DFT results

With DFT-HSE06, we obtain for a (001) slab of Ag5 Sc6 Sn1 (about 7 Å thick ({110} on the underlying cubic axes)) a DOS near E_F (about ±0.2 eV) of 0.686 states/eV per atom.
Calculations on a (110) slab of Ni4 Pd1 Pt3 (P4mm, tetragonal) (5.7 Å film) with DFT-HSE06 (remark: doubtful: the cells may be in different spin or electronic states, so their differences needn't come from the stated change) yield a DOS near E_F (about ±0.2 eV) of 0.304 states/eV per atom, a spin polarisation in the vicinity of the Fermi level of -34.06 % and a maximum local spin moment of 1.406 μ_B.
With DFT-r2SCAN, we obtain for a (110) slab of Ag1 Cu2 Ga1 S4 (Pmn21, orthorhombic) (9.7 Å film) a DOS near E_F (about ±0.2 eV) of 0.674 states/eV per atom.
Calculations on a (11-20) slab of Ba1 Ga1 Pd1 Sr1 (R3m, rhombohedral) (4.4 Å film) with rev-vdW-DF2 yield a DOS near E_F (about ±0.2 eV) of 0.834 states/eV per atom.
Calculations on a (101) slab of Cu1 Ni5 (P4/mmm, tetragonal) (9.6 Å film) with DFT-r2SCAN yield a DOS near E_F (about ±0.2 eV) of 1.000 states/eV per atom, a spin polarisation in the vicinity of the Fermi level of -67.91 % and a maximum local spin moment of 0.897 μ_B.
With DFT-HSE06, we obtain for a (100) slab of C1 Cr2 La2 Si2 (I4/mmm, tetragonal) (9.9 Å film) a DOS near E_F (about ±0.2 eV) of 0.334 states/eV per atom, a spin polarisation in the vicinity of the Fermi level of -25.44 % and a maximum local spin moment of 2.388 μ_B.
With BEEF-vdW, we obtain for a (010) film of Ca2VO4 (about 14 Å thick (on the ordered crystal's own axes), with Pb for the outermost Ca) a DOS near E_F (about ±0.2 eV) of 0.244 states/eV per atom, a spin polarisation in the vicinity of the Fermi level of 87.81 % and a maximum local spin moment of 0.950 μ_B.
With DFT (LDA), we obtain for a (110) slab of Bi1 In1 Rh1 (F-43m, cubic) (11.4 Å film) (remark: doubtful) a DOS near E_F (about ±0.2 eV) of 0.521 states/eV per atom.
With rev-vdW-DF2, we obtain for Nb6WRh (I4/mmm) a DOS near E_F (about ±0.2 eV) of 0.756 states/eV per atom.
Calculations on the (100) surface of Ba2Sc2Sb2P (I4/mmm) (4.9 Å film) with DFT-r2SCAN yield a DOS near E_F (about ±0.2 eV) of 1.059 states/eV per atom.
With DFT-PBEsol, we obtain for a (110) slab of Au2 Bi1 Sr2 (about 14 Å thick (on the ordered crystal's own axes)) a DOS near E_F (about ±0.2 eV) of 0.318 states/eV per atom.
With DFT (LDA), we obtain for the (100) surface of TaCo2Ni (I-4m2) (9.0 Å film) a DOS near E_F (about ±0.2 eV) of 1.298 states/eV per atom, a spin polarisation in the vicinity of the Fermi level of -35.94 % and a maximum local spin moment of 1.257 μ_B.